Calculated properties

[DFT-LDA] Ca,Ta-codoped polar orthorhombic Hf0.5Zr0.5O2 (Pca2₁) with 3.12% Ca and 6.25% Ta on the cation sites, zero external stress, one Zr15Hf14Ta2CaO64 SQS supercell, one domain, index 1 for the long axis and 3 for the polar axis, pointing along P relative to fluorite (remark: not checked against measurements): elastic tensor component C11 = 408 GPa, elastic tensor component C22 = 397 GPa, elastic tensor component C33 = 379 GPa, elastic tensor component C23 = 135 GPa, elastic tensor component C13 = 130 GPa, elastic tensor component C12 = 166 GPa
[RPBE//r2SCAN+rVV10] otherwise H-covered cubic SiC(001)-2×1 (3C polytype), reaction SiH2(g) + CH3* → CH2(SiH3)* (insertion in a surface bond) at a surface Si atom, with an H-terminated Si neighbour, 1.52 nm² supercell (remark: not checked against measurements; a structure isn't fully relaxed): saddle-point energy relative to the separated reactants = 0.68 eV
[HSE06 hybrid DFT] zinc-blende aluminum phosphide, Ag_Al defect: ZPL of the conduction-band-to-defect transition (initial charge state -1) = 0.89 eV, E_rel (e⁻ capture at q = -1) = 0.19 eV, mean phonon energy ħω for electron capture at q = -1 = 45 meV, lower-bound Huang-Rhys factor for capture of an electron by the defect with charge -1 = 4.2, classical electron capture barrier ΔEb (initial charge -1) = 0.64 eV, emission peak energy for radiative electron capture in charge state -1 = 0.70 eV
[ωB97M-V//ωB97X-D3(BJ)] gas-phase reaction Pt(NH2)2F4 + NH3 → Pt(NH2)3F3 + HF: Eckart tunneling coefficient of the highest-lying transition state at 100 °C = 1.2, Eckart tunneling coefficient of the highest-lying transition state at 200 °C = 1.1, Eckart tunneling coefficient of the highest-lying transition state at 300 °C = 1.1, Eckart tunneling coefficient of the highest-lying transition state at 400 °C = 1.1
[r2SCAN+rVV10] MgAl2O4 glass, one triplet O2 molecule, min.-energy site, 1 cell, d(center–nearest atom) = 1.63 Å in pristine glass, min. contact d(O···Mg) = 2.37 Å (remark: not checked against measurements; a learned potential made the glass; bonds of the glass change; the search can miss sites where the gas takes an electron or reacts): dissolution energy (referenced to the free gas, negative if favorable) = 0.63 eV, ΔZPE of dissolution = 0.04 eV
[binary-encounter-Bethe (BEB) theory on G0W0 levels//ωB97X-D3(BJ)] gaseous ReH2, name: rhenium dihydride (remark: not checked against measurements; a ground state's spin is unsure): 70 eV total electron ionisation (EI) cross-section = 7.27 Å², 100 eV total electron ionisation (EI) cross-section = 6.86 Å², 200 eV total electron ionisation (EI) cross-section = 5.27 Å², 500 eV total electron ionisation (EI) cross-section = 3.04 Å², 1000 eV total electron ionisation (EI) cross-section = 1.83 Å²
[r2SCAN meta-GGA] beryllium at the Σ3 (111)[1-10] symmetric tilt grain boundary in fcc copper, ground-state solute position, one solute per 0.66 nm² of boundary: minimum Be-Cu distance from the solute = 2.49 angstrom, Voronoi volume of the Be solute = 11.0 Å^3
[DD-RSH-CAM] Al7BN8 [Cm], Pd on Al's site, an ordered alloy, on the 4b site with 4 N neighbours at a mean 1.90 Å: nearest-neighbor Pd-N distance (charge state -3) = 2.08 angstrom, displacement of Pd from the lattice site in charge state -3 = 0.63 angstrom
[r2SCAN+rVV10] unsupported 5-cation-layer HfO2 (101) slab cleaved from the tetragonal P42/nmc phase, indices referred to a 3.6 × 3.6 × 5.2 Å cell, 4 O adsorbed as peroxide per 45 Å² surface cell on each side (remark: not checked against measurements; it may have no barrier to the lower form; only metastable): layer-averaged cation Bader charge (cation layer 1 from the surface, mean of top and bottom) = 2.64 e, layer-averaged cation Bader charge (cation layer 2 from the surface, mean of top and bottom) = 2.67 e, layer-averaged cation Bader charge (cation layer 3 from the surface, mean of top and bottom) = 2.68 e
[r2SCAN ΔSCF on HSE06+D3(BJ) geometries] a-HfO2 on monolayer WS2, Hf atom (bonded to 5 O at 1.94 to 2.56 Å and 1 S at 2.93 Å; 2.0 Å from the defect's centre; 1.4 Å into the amorphous HfO2 from the interface) at an O dangling bond (backed by two Hf) (charge -1; 1.2 Å into the amorphous HfO2 from the interface) in a stack (remark: atoms' shifts narrowly missed their lab check; one small model of the interface; the frozen core made Hf's shifts 21% too large in test molecules): Hf 4f chemical shift from the average binding energy in the bulk-like region of the amorphous HfO2 in the absence of the defect = -0.84 eV
[CCSD(T)//ωB97X-D3(BJ)] gas-phase dissociative electron attachment e⁻ + SnEtCl3 → SnCl3 + C2H5⁻ (remark: not checked against measurements): thermodynamic threshold energy at 0 K = 3.08 eV
[rev-vdW-DF2//r2SCAN+rVV10] InF3(01-12), reaction In(SCH3)* + 2 F* → In vacancy + InF2(SCH3)(g) at a top In atom (originally bonded to 6 F), 1.17 nm² cell (remark: not checked against measurements): E_des of the etch product = 4.18 eV
[r2SCAN-D4/SMD//B3LYP-D4] Al–O scission reaction between HCl and a water-solvated aluminum silicate cluster (Al(OH)2(H2O)-OSi(OH)3), explicit solvation by 3 extra waters, 1 molar etchant in preassociated form, bond from metal to entering group formed first (remark: this method missed its lab check; the metal has fewer neighbors than in many solids, so may react far more easily than its film; the metal may hold too few waters; ωB97M-V's barriers on metals are below measured ones; forms with a further bridge, which can be much lower, were left out): ΔG‡ at 25 °C (maximum rise in G from the reactants or any prior minimum) = 56.4 kJ/mol, lg(k/s⁻¹) per bond from Eyring theory at 25 °C and c(preassociated etchant) = 1 mol/L = 2.9
[harmonic transition-state theory on optB88-vdW//rev-vdW-DF2] the reaction Co(CO)3(NO)* → Co(CO)2(NO)* + CO* on Co/Si-terminated CoSi(100) precovered with 6.8 Cl per nm², 1.17 nm² cell (remark: the same calculation in rev-vdW-DF2 missed its lab check on clean surfaces' barriers; the surface itself rearranges; a bond is so stretched that an adsorbate may be little more than its pieces; the layer rearranges into a higher form than its reference, and a lower one may exist; may be too fast, as any rise to the separated fragments isn't counted): log10 of the forward rate coefficient in s⁻¹ at 200 °C = 2.2, log10 of the forward rate coefficient in s⁻¹ at 300 °C = 4.3, log10 of the forward rate coefficient in s⁻¹ at 400 °C = 5.8
[TASK on r2SCAN geometries] GaAs (space group F-43m) doped with 6.9×10²⁰ cm⁻³ Ti occupying 3.12% of the Ga sublattice, neutral dopant in a -42m configuration, repeated periodically, cell clamped at the dopant-free r2SCAN lattice, SO coupling ignored (remark: not checked against measurements; another form is close in energy, and other methods may prefer it): mean energy of the minority-spin Ti d level in the conduction band above the valence band edge = 2.47 eV, bottom of the Ti d level in the conduction band in the minority-spin channel, referenced to the valence band maximum = 1.95 eV, top of the minority-spin Ti d level in the conduction band above the valence band edge = 2.87 eV, filling fraction of the minority-spin Ti d level resonant with the conduction band = 0.0 %, Ti character of the minority-spin Ti d resonance in the conduction band = 51 %
[r2SCAN meta-GGA] Si diffusion along the coherent interface of W(001) with TiN(001), matched at 1:1 surface cells, rotated by 0°, TiN strained by 5.9% and 5.9% (remark: this method missed its lab check; an idealized interface): substitutional silicon energy relative to the most stable silicon state there = 0.00 eV, energy of the Si–vacancy pair on the W lattice sites above the Si ground-state configuration there = 3.09 eV
[r2SCAN+rVV10] Ruddlesden-Popper Sr4Ti3O10 with 2 La for Sr and 2 Na for Sr in 2 formula units, lowest arrangement found, stress-free, space group Pc (remark: not checked against measurements; the Ruddlesden-Popper cell can't hold tilts that may lower it; its symmetry isn't settled): average length of the bonds to strontium = 2.678 angstrom, d_min of Sr bonds = 2.389 angstrom, effective coordination number of Sr = 9.6, maximum displacement d_max of Sr from its ideal site = 0.11 angstrom, average length of the bonds to sodium = 2.638 angstrom, d_min of Na bonds = 2.407 angstrom
[harmonic transition-state theory on RPBE//rev-vdW-DF2] the reaction Al(CH3)2Cl* → Al(CH3)Cl* + CH3* on Al/Sc-terminated Al3Sc(111) precovered with 8.6 CH3 per nm², 1.16 nm² cell (remark: may be too fast, as any rise to the separated fragments isn't counted; the reactant is unbound in this method, so this means little): log10 of the forward rate coefficient in s⁻¹ at 200 °C = -19.9, log10 of the forward rate coefficient in s⁻¹ at 300 °C = -14.5, log10 of the forward rate coefficient in s⁻¹ at 400 °C = -10.7
[RPBE on r2SCAN geometries] WS2 in the monolayer limit, one impact of a neutral 25 eV Ar atom, incident normally, aim point 0.1 Å from the uppermost atom, S, path passing top-level S at 0.10 Å and W 1.6 Å below the top at 1.73 Å, slab at 0 K (remark: not checked against measurements; one trajectory, not a mean): energy of the relaxed post-impact slab and all outgoing species at rest, relative to the initial slab plus the isolated projectile = 5.53 eV
[HSE06 on r2SCAN geometries] amorphous ternary oxide containing gallium and zinc in a mole ratio of 1 to 1, O atom (bonded to 1 Ga and 2 Zn at 1.81 to 1.93 Å), melt-quench model no. 3, without defects (remark: such values missed their lab check; a learned potential made the glass; the sign means little, as η is near 1): ¹⁷O C_Q = 4.96 MHz
[r2SCAN meta-GGA] amorphous ternary oxide containing indium and gallium in a mole ratio of 1 to 1, O atom (bonded to 2 In and 2 Ga; 3.58 Å from the defect) at an O vacancy (charge +2; the missing O was bonded to 2 In and 1 Ga; nearest metals In at 1.9 Å, In at 2.3 Å, Ga at 2.6 Å, Ga at 3.1 Å and In at 3.2 Å) (remark: not checked against measurements; a learned potential made the glass; without the cell's charged background, about 0.2 eV higher per unit of positive charge; with the core hole its sign may differ): O 1s binding energy shift in the initial-state approximation, relative to the O mean in the pristine film = 0.12 eV, initial-state ΔBE(O 1s) vs. the same atom without the defect = 0.06 eV
[r2SCAN+rVV10] pristine Ir(111) slab, gain peak (mostly the antisymmetric C-H stretch of CH3 bonded to Pt) in the infrared difference spectrum (after less before, reacting groups only, field normal to the surface, 20 cm-1 line width) of the step Pt(MeCp)Me3 → Pt(MeCp)Me2* + Me*, 1.0 nm² surface cell (remark: not checked against measurements; other bonds also changed, which the equation doesn't show; the product may have lower forms): IR intensity gain per cell, expressed as a single line of equal peak height = 18 km/mol
[rev-vdW-DF2] interstitial O in the subsurface of Si-terminated ZrSi2(021), axes c < a < b, the most weakly bound atom of an adsorbed layer of 4.9 O atoms/nm² (3 per cell), with the others left on the surface, most stable site 2.58 to 5.16 Å deep: height of the oxygen atom over the uppermost atoms of the pristine surface = -4.01 angstrom, closest oxygen–silicon contact distance = 1.66 angstrom, closest oxygen–zirconium contact distance = 2.12 angstrom, distance from O to its nearest O neighbor in the adlayer = 4.62 angstrom, Bader effective charge of O = -1.50 e
[LC-ωPBE-D3(BJ)/SMD//B3LYP-D4] the aqueous oxidation of the Si-H bond of SiH(SiH3)F-H (a cluster model of silicon) by HO2⁻, 3 further explicit waters, etchant at 1 mol/L, multistep oxidation (remark: this method missed its lab check; no saddle was found, so a constrained structure stands in for it): ΔG_TS1 relative to the sum of the isolated reactants (Si–O bond making, T = 25 °C) = 24.8 kJ/mol